According to B2GP-PLYP-D3(BJ)//ωB97X-D3(BJ), the gas-phase dissociative ionization e⁻ + GeMe(NH2) → Ge(NH2)⁺ + CH3 + 2 e⁻ (remark: not checked against measurements) has an Eth (thermochemical, 0 K) of 9.50 eV.

According to HSE, substitutional B adjacent to substitutional Ga in diamond cubic silicon (charge -1, spin 1/2, about C3v symmetry, nucleus: Ga with 1 B at 2.32 Å and 3 Si at 2.42 to 2.43 Å, part of the defect, 2.32 Å from the atom with the most spin) (remark: probably depends on the cell's size; the isotropic part lacks core polarization) has an isotropic hf interaction constant a of ⁶⁹Ga of -5.97 MHz and a b(⁶⁹Ga) (axial hf term, A∥ = a + 2b) of 46.5 MHz.

At the HSE06-D3(BJ)//r2SCAN+rVV10 level, the etch step F2(g) → 2 F (together on 1 S) (F2 breaking its F-F bond) on monolayer MoS2 (1.40 nm² cell) (remark: not checked against measurements) shows a reaction energy ΔEr from the isolated reactants to the product of -1.69 eV.

According to HSE06 on r2SCAN geometries, Si-site P-doped Si3Ge (P-4m2, P/(P+Si) = 2.08%, N_P = 7.5×10²⁰ cm⁻³) (ordered alloy, periodic array of neutral dopants, site beside 4 Si, at the undoped r2SCAN lattice, site symmetry -42m, no spin-orbit coupling) (remark: not checked against measurements; another form is close in energy, and other methods may prefer it) has a VBM shift upon doping, with host-core alignment of -0.054 eV, a band-unfolding weight of the VBM state of 99 %, a fraction of the valence band edge state on phosphorus of 1.3 %, a conduction-band shift ΔEc relative to the undoped crystal, aligned at the host cores of -0.054 eV, a CBM spectral weight of 100 % and a phosphorus character of the conduction band edge of 1.1 %.

At the optB88-vdW//rev-vdW-DF2 level, SiCl2SiCl3 adsorbed on silicon-terminated C54-TiSi2(111) after deposition of 8.8 at./nm² of silicon (1.36 nm² cell) (remark: the same calculation in rev-vdW-DF2 missed its lab check on clean surfaces) shows a formation energy relative to HCl(g), SiH4(g) and H2(g) of -5.19 eV and a change in adsorption energy relative to the clean surface (positive = weaker binding) of 0.16 eV.

At the r2SCAN+rVV10 level, the reaction HF(g) → F(surface) + 1/2 H2(g) on F-covered Mo(100) at a coverage of 1.3 F atoms/nm², starting from the clean surface (0.79 nm² cell) (remark: this method missed its lab check; a rebuilt layer, which a real surface needn't reach; r2SCAN+rVV10's magnetism here may be an artefact) shows an integral reaction energy at this coverage, averaged from zero coverage of -1.80 eV.

At the ωB97X-D3(BJ) level, the gas-phase abstraction YCl3 + H → YCl2 + HCl shows a charge on Y in the first product from Hirshfeld population analysis of 0.60 e, a length of the newly formed H–Cl bond in the second product of 1.28 Å and a Mayer bond order of the new H-Cl bond in the second product of 0.99.

According to ωB97X-D3(BJ), the gas-phase oxidative addition IrCl(CO)3 + SiH4 → IrH(SiH3)Cl(CO)3 has an entropy change from separated reactants to the transition state on the singlet potential energy surface at 298 K and 1 bar of -133.4 J/(mol K) and a ZPE contribution to ΔH‡ relative to the separated reactants on the singlet surface of 3.6 kJ/mol.

According to r²SCAN, Ge in Fd-3m (in tension along [211], other stresses relaxed) has a transverse strain ε⊥ orthogonal to [01-1] and the load under an applied tensile strain of 15% of -2.2 %, a transverse strain ε⊥ orthogonal to [01-1] and the load under an applied tensile strain of 17.5% of -2.6 %, a transverse strain ε⊥ orthogonal to [01-1] and the load under an applied tensile strain of 20% of -2.9 % and a transverse strain ε⊥ orthogonal to [01-1] and the load under an applied tensile strain of 22.5% of -3.3 %.

At the B2GP-PLYP-D3(BJ)//ωB97X-D3(BJ) level, the splitting of a free WOCl4(AsH3) molecule into neutral WCl4(AsH3) and O fragments (remark: not checked against measurements) shows a D_0 of 6.11 eV.

At the transition-state theory on r2SCAN+rVV10 level, the reaction HfCp2Cl2 → Hf(C5H5)2Cl* + Cl* (HfCp2Cl2 = dichlorobis(cyclopentadienyl)hafnium) at a full inhibitor layer of bis(dimethylamino)dimethylsilane (bound by SiMe2(NMe2)2 → SiC4H12N* + C2H6N*; 1.3 per nm²) on clean (110) surface of tungsten (1.48 nm² cell, gas at 10 Pa) (remark: not checked against measurements; its electronic state is in doubt; the inhibitors move aside, over an unknown barrier; with estimated vibrations) shows a log10 of the forward prefactor in s⁻¹ at 250 °C, with the adsorbed state as the initial state of 12.0 and a log10 k_fwd (k_fwd in s⁻¹, adsorbed reactant) at 250 °C of -0.8.

According to rev-vdW-DF2, substitutional O at a site 2.2 Å below the Ti(0001) surface (O relaxes off the site) (remark: this method missed its lab check on pure metals; magnetic, but relaxed without spin; a whole plane shifted sideways, so it may depend on the slab's size; metastable, as a structure with a displaced host atom lies over 1 eV lower) has a ΔE for host + H2O(g) → host with O replacing one Ti + H2(g) + Ti(s) of -1.36 eV and a segregation energy ΔE_seg referenced to a like site 4.5 Å beneath the surface (negative values favour this site) of 0.07 eV.